DFT results

hexagonal tungsten carbide | r²SCAN0 | Debye temp. 692 K [measured: Debye temperature 493 K (hexagonal, calorimetric, computed per mole of metal atoms only, low-temperature specific heat)]